| compound | space group | case | functional | result |
|---|---|---|---|---|
| Ni2RhSc3 | P4/mmm | - | r2SCAN+rVV10 | ΔEf -0.67 eV atom⁻¹ |
| InPPd5 | P4/mmm | on the lattice of Ni5InP | DFT-r2SCAN | basal-plane resistivity due to electron-phonon scattering at room temperature 7.754 μΩ-cm; phonon-limited resistivity along the c axis at room temperature 4.553 μΩ-cm; λ 0.093; electron mean free path λ (300 K) 44.80 nm |
| 2H-cuprous aluminate | P63/mmc | +0.8% biaxial strain in the (10-10) plane | DFT-HSE06 | lowest ω_opt(Γ) (< 0 if imaginary) 75.36 cm-1 |
| LiSTl | P3m1 | - | N12 | low-frequency dielectric constant 14.7 |